Simulation summary

InSn (P63/mmc, no. 194) (under biaxial strain of +1% in the (11-20) plane) was studied in PBE+D3, where its average DOS within approximately ±0.2 eV of the Fermi level equals 0.545 states/eV per atom.